DFT results

We ran transition-state theory on HSE06-D3(BJ)//r2SCAN+rVV10 on the reaction SiHCl3(g) → SiCl3* + H* (dissociative adsorption; SiCl3 goes to the Ge rest atom and H to the Ge adatom) at an adatom and the nearest rest atom (bare Ge and bare Ge) on unpassivated Ge(111)-2×2 surface with germanium adatoms (A = 1.66 nm² per surface cell) (remark: r2SCAN+rVV10 missed its lab check on barriers) and found that its log10 of the rate of crossing the barrier in s⁻¹ (from the gas at 1 Torr, per free site, 300 °C) is 1.1, its log10 of the rate of crossing the barrier in s⁻¹ (from the gas at 1 Torr, per free site, 400 °C) is 1.1, its log10 of the rate of crossing the barrier in s⁻¹ (from the gas at 1 Torr, per free site, 500 °C) is 1.1, its log10 of the rate constant of crossing the barrier in s⁻¹ (from the adsorbed state, 300 °C) is 7.1, its log10 of the rate constant of crossing the barrier in s⁻¹ (from the adsorbed state, 400 °C) is 7.8 and its log10 of the rate constant of crossing the barrier in s⁻¹ (from the adsorbed state, 500 °C) is 8.3. When H2* → 2 H* on Si-terminated NiSi2(111) with 15.6 Si atoms per nm² preadsorbed (in-plane cell area 1.15 nm²) is calculated with RPBE//rev-vdW-DF2 (remark: not checked against measurements), the reaction energy (each species adsorbed separately) is -0.13 eV. We ran r2SCAN+rVV10 on the band of the Mo-F stretch of F bonded to Mo and W (mixed with the W-F stretch of F bonded to Mo and W; 2 modes per cell) at the reacting site after the step WF4* → WF3* + F* (earlier: WF6 dissociates at its bond to F, then the fragment gives F to the face) on adsorbate-free Mo(110) (in-plane cell area of 1.1 nm²) (remark: not checked against measurements; the product may have lower forms) and found that its infrared intensity (per cell, field normal to the surface) is 4.9 km/mol. When the reaction HCOOH* → HCO* + OH* on Ir(111) precovered with 1.9 (Cp) per nm² (1.61 nm² cell) is calculated with harmonic transition-state theory on optB88-vdW//rev-vdW-DF2 (remark: the same calculation in rev-vdW-DF2 missed its lab check on clean surfaces' barriers; the layer has a lower arrangement that the search missed), the log10 of the forward rate constant in s⁻¹ (200 °C) is 8.8, the log10 of the forward rate constant in s⁻¹ (300 °C) is 9.3, the log10 of the forward rate constant in s⁻¹ (400 °C) is 9.7 and the log10 of the backward rate constant in s⁻¹ (300 °C, per site at unit coverages) is 9.1. When wurtzite AlN with Be on 25% of the cation sites and Ti on 25% of the cation sites (stress-free, one quasi-random Al24Be12Ti12N48 cell, uniform polarization reversal through the layered hexagonal structure) is calculated with r2SCAN+rVV10 (remark: not checked against measurements), the switching barrier is 106.2 meV per formula unit, the energy of the reversed state relative to the start, with the dopants left in place is 7.6 meV per formula unit and the spontaneous polarization (half the charge switched along c) is 120.5 μC/cm². We ran r2SCAN+rVV10 on polar orthorhombic (Pca21) HfO2 with Y on 6.25% of the cation sites and Nb on 6.25% of the cation sites ((001) film at 0% biaxial strain, one quasi-random Hf28Y2Nb2O64 cell, uniform polarization reversal with the polar and spacer layers swapping roles) and found that its mean travel of the anions relative to the cations is 0.570 Å and its effective charge of an anion over its travel is -1.96 e. When a pair of neutral Lu and Pb atoms in vacuum (lowest state found, impact parameter b = 0, vs. Ecm) is calculated with scalar-relativistic ωB97M-V (remark: not checked against measurements; lacks spin-orbit coupling, which matters here), the distance of closest approach (at 1 eV) is 2.217 Å, the distance of closest approach (at 3 eV) is 2.088 Å, the distance of closest approach (at 10 eV) is 1.853 Å, the distance of closest approach (at 30 eV) is 1.586 Å and the distance of closest approach (at 100 eV) is 1.283 Å. When Ti(CH3)2Cp2 adsorbed on N/Ti-terminated TiN(100) is calculated with RPBE//rev-vdW-DF2 (remark: the same calculation in rev-vdW-DF2 missed its lab check), the adsorption energy (negative if bound) is 0.29 eV and the formation energy (against Ti(s), CH4(g) and H2(g)) is 13.62 eV.